Simulation summary

rev-vdW-DF2 predicts that the elementary step CH₂C(CH₂)CH₂O* + * → CH₂C(CH₂)CHO* + H* on Ru(10-11) (remark: this method missed its lab check; the saddle is mainly another motion than the bond's breaking) has a barrier height from the adsorbed reactant to the transition state of 0.43 eV.